formula & space group & system & functional & remark & surface energy [J/m²] \\
\hline
LaYRuCu & F-43m & (110) surface, 9.8 Å film & WC & doubtful: it includes the strain energy of another functional's geometry & 1.19 \\